Q: What does optB86b-vdW give for InGaSe$_{2}$ (space group P$\bar{6}$m2, No. 187)?
A: The V/N is 27 Å³ per atom.